{"compound": "ruthenium germanide RuGe", "space_group": "Pm3̄m", "system": "(110)-oriented surface, 4.2 Å film", "method": "PBEsol", "γ_surf [J/m^2]": 1.70}
{"compound": "orthorhombic Ni₂Ge (001) surface", "system": "10.9 Å film", "method": "PBE", "γ_surf [J/m^2]": 1.54}
{"compound": "hcp Al (112̄0) surface", "system": "5.7 Å film", "method": "PBE", "γ_surf [J/m^2]": 0.91, "measured": "Al (fcc, Fm-3m): mean surface energy 1.085 J/m² (polycrystal)"}
{"compound": "palladium nickel germanide PdNiGe₂", "space_group": "Pmn2₁", "system": "(100)-oriented surface, 3.6 Å film", "method": "MACE-MPA-0 (machine-learned potential)", "γ_surf [J/m^2]": 0.95}
{"compound": "orthorhombic FeS₂ (001) surface", "system": "8.5 Å film", "method": "PBE", "remark": "doubtful", "γ_surf [J/m^2]": 1.36}
{"compound": "lead tin sulfide PbSnS₂", "space_group": "R3̄m", "system": "(101̄0)-oriented surface, 5.9 Å film", "method": "PBE", "remark": "doubtful: it includes the strain energy of another functional's geometry", "γ_surf [J/m^2]": 0.40}
{"compound": "cadmium mercury telluride CdHgTe₂", "space_group": "P3m1", "system": "(112̄0)-oriented surface, 9.1 Å film", "method": "LDA", "γ_surf [J/m^2]": 0.27}
{"compound": "intermetallic Ti₂AuCu (110) surface", "space_group": "P4mm", "system": "6.8 Å film", "method": "PBEsol", "γ_surf [J/m^2]": 1.88}
{"compound": "barium aluminum silicide Ba₃Al₂Si₂", "space_group": "Immm", "system": "(100)-oriented surface, 6.4 Å film", "method": "MACE-MPA-0 (machine-learned potential)", "γ_surf [J/m^2]": 0.66}
{"compound": "bcc In (111) surface", "system": "9.9 Å film", "method": "PBEsol", "remark": "doubtful: it includes the strain energy of another functional's geometry", "γ_surf [J/m^2]": 0.39, "measured": "In (I4/mmm): mean surface energy 0.63 J/m² (generally measured just below melting point)"}
{"compound": "gallium tantalum oxide GaTaO₄", "space_group": "Pmc2₁", "system": "(010)-oriented surface, 10.0 Å film", "method": "SevenNet-0 (machine-learned potential)", "γ_surf [J/m^2]": 0.30}
{"compound": "LaLuO3", "space_group": "P21/m", "system": "(100) surface, 11.9 Å film", "method": "r2SCAN", "γ_surf [J/m^2]": 0.84}
{"compound": "intermetallic AuAg (112̄0) surface", "space_group": "R3̄m", "system": "4.4 Å film", "method": "PBEsol", "remark": "doubtful: it includes the strain energy of another functional's geometry", "γ_surf [J/m^2]": 1.25}
{"compound": "GaIn₄P₄As (010) surface", "space_group": "Cm", "system": "8.2 Å film", "method": "PET-OMat-S+D3(BJ) (machine-learned potential)", "γ_surf [J/m^2]": 0.77}
{"compound": "ZrHfCN (112̄0) surface", "space_group": "P3m1", "system": "9.6 Å film", "method": "PBE", "γ_surf [J/m^2]": 2.73}
{"compound": "B2 TiRu (110) surface", "system": "8.6 Å film", "method": "PET-OMAD-S (machine-learned potential)", "γ_surf [J/m^2]": 2.61}